Simulation summary

gas-phase dissociative ionization e⁻ + PtMe2 → PtMe⁺ + CH3 + 2 e⁻ | r2SCAN-D4//ωB97X-D3(BJ) (remark: not checked against measurements; lacks the spin-orbit correction) | 0 K thermochemical threshold energy: 11.92 eV
ion-pair production in the gas phase (e + CF₃COOH → HOCO⁺ + CF₃⁻ + e), parent molecule: trifluoroacetic acid | PBE0-D3(BJ)//ωB97X-D3(BJ) (remark: not checked against measurements) | 0 K thermochemical threshold energy: 10.30 eV
gas-phase dissociative ionization e⁻ + SnH2(py) → SnH(py) + H⁺ + 2 e⁻, py: pyridine | ωB97M-V//ωB97X-D3(BJ) (remark: not checked against measurements) | 0 K thermochemical threshold energy: 16.19 eV
gas-phase dissociative ionization e⁻ + EtCHO → CH3CH2CO + H⁺ + 2 e⁻, parent molecule: propanal | B2GP-PLYP-D3(BJ)//ωB97X-D3(BJ) (remark: this method's mean absolute error is over its lab check's limit) | 0 K thermochemical threshold energy: 17.26 eV
gas-phase dissociative electron attachment e⁻ + Y(EtCp)3 → Y(EtCp)2⁻ + EtCp | PBE0-D3(BJ)//ωB97X-D3(BJ) (remark: not checked against measurements) | 0 K thermochemical threshold energy: 3.54 eV
the gas-phase dissociative ionization e⁻ + ZrCl3(NEtMe) → ZrCl2(NEtMe) + Cl⁺ + 2 e⁻ | PBE0-D3(BJ)//ωB97X-D3(BJ) (remark: not checked against measurements) | 0 K thermochemical threshold energy: 17.96 eV
the gas-phase dissociative electron attachment e⁻ + GeMe2(OH)2 → GeMe(OH)2 + CH3⁻ | CCSD(T)//ωB97X-D3(BJ) (remark: not checked against measurements) | 0 K thermochemical threshold energy: 3.44 eV
SiI₂⁺ + O + 2e⁻ channel in electron ionization of gaseous SiOI₂ | CCSD(T)//ωB97X-D3(BJ) (remark: not checked against measurements) | 0 K thermochemical threshold energy: 14.18 eV